{"formula": "amorphous SiO2 surface bearing 4.1 OH groups per nm²", "case": "reaction O-H* + RuO4 → O-RuO3(OH)* at a full inhibitor layer of CF3COOH (bound by CF3COOH + OH* → C2O2F3* + H2O; 3.4 per nm²), less one molecule per cell,, 10 Pa gas pressure, 1.45 nm² cell", "xc": "transition-state theory on HSE06-D3(BJ)//r2SCAN+rVV10", "remark": "not checked against measurements; one patch of a glass that a learned potential made; the product can fall back, so it assumes a further step that takes 1 s; the slab has a lower form; with estimated vibrations", "log10 of the net rate per site in s⁻¹ at 150 °C, ignoring competing reactions": -22.1, "log10 of the net rate per site in s⁻¹ at 250 °C, ignoring competing reactions": -20.2, "log10 of the net rate per site in s⁻¹ at 350 °C, ignoring competing reactions": -18.9}